Computed values

| crystal | space group | case | theory | in-plane normal stress component parallel to [1-10] at the stress maximum (positive if tensile) [GPa] | in-plane normal stress perpendicular to [1-10] at maximum stress (tension positive) [GPa] | minimum Al–As distance at maximum stress among atoms that are neighbors in the unstrained crystal [angstrom] | maximum Al–As bond length at peak stress (bonds as defined in the unstrained crystal) [angstrom] |
|---|---|---|---|---|---|---|---|
| AlAs | F-43m | in uniaxial strain normal to (111), lateral lattice held | DFT (r2SCAN) | 2.61 | 2.61 | 2.5 | 2.87 |